DFT results

Task: estimate the r2SCAN with spin-orbit coupling result for Zn3Te2S [Cc].
Answer: r2SCAN overall share of valence-band-edge spins along a single axis 93 %, conduction-band-edge spin splitting calculated with r²SCAN 0.000 meV, linear spin-splitting coefficient at the conduction band minimum (r2SCAN) 0.03 eV Å, Rashba character of the spin texture around the conduction band minimum in r²SCAN 0.00 % and r2SCAN VBM valley splitting 0.000 meV